DFT results

[transition-state theory on ωB97M-V//r²SCAN+rVV10] non-crystalline SiO2 with 4.1 surface OH groups per square nanometer, reaction O-H* + MoO2Cl2 → O-MoO2Cl* + HCl at a full inhibitor layer of acetic acid (bound by AcOH + OH* → C2H3O2* + H2O; 3.4 per nm²), 1.45 nm² cell, gas at 10 Pa (remark: not checked against measurements; one patch of a glass that a learned potential made; the slab has a lower form; with estimated vibrations): common logarithm of the net per-site reaction rate in s⁻¹ at 250 °C, competition from other reactions ignored = -6.4, common logarithm of the net per-site reaction rate in s⁻¹ at 400 °C, competition from other reactions ignored = -5.1, common logarithm of the net per-site reaction rate in s⁻¹ at 550 °C, competition from other reactions ignored = -4.3